First-principles data

| compound | symmetry | method | remark | ω_max(Γ) [1/cm] |
|---|---|---|---|---|
| ScYN2 (scandium yttrium nitride) | #164 | GGA-PBEsol | without LO-TO splitting | 598 |
| CsTe | Pbam | r²SCAN | without LO-TO splitting | 173 |